{"compound": "TiAgF6", "space_group": "P-1", "system": "+1.5% biaxial strain in the (001) plane, other dimensions held", "method": "MACE-MPA-0 (machine-learned potential)", "strain energy [meV per atom]": 0.603, "mean in-plane normal stress in the tension-positive convention [GPa]": 0.382}
{"compound": "VSe", "space_group": "P63/mmc", "system": "+1% uniaxial strain along [0001]", "method": "MACE-MPA-0 (machine-learned potential)", "remark": "not the ground state", "strain energy [meV per atom]": 0.304, "tension-positive uniaxial stress [GPa]": 0.551}
{"compound": "ZnS", "space_group": "P3m1", "system": "+2.4% biaxial strain in the (0001) plane, other dimensions held", "method": "r²SCAN", "strain energy [meV per atom]": 12.59, "mean in-plane normal stress in the tension-positive convention [GPa]": 4.071}
{"compound": "rhombohedral CsClF₆", "space_group": "R-3m, rhombohedral", "system": "[11-20] axis strained uniaxially by -2%", "method": "LDA", "strain energy [meV per atom]": 0.251, "tension-positive uniaxial stress [GPa]": -0.208}